DFT results

* ilmenite LiNbO3(11-20) surface, 5.2 Å thick film: PBE calculated lowest direct bandgap 3.776 eV [experiment: bulk LiNbO3 (R3c): smallest direct gap = 3.9 eV (single crystal, 298 K, direct transition)]
* SnSiO4(110) surface [I41/amd, no. 141], 7.0 Å thick film: HSE06@PBE calculated lowest direct bandgap 3.329 eV
* Al2InGaO6 [P-3m1, no. 164]: HSE06@PBE calculated lowest direct bandgap 4.706 eV
* 2H-SnS2, two-dimensional crystal, 3 layers thick: PBE0@PBE calculated lowest direct bandgap 3.222 eV [experiment: bulk SnS2 (CdI2 type (C6), P-3m1): smallest direct gap = 2.88 eV (direct transition, optical absorption)]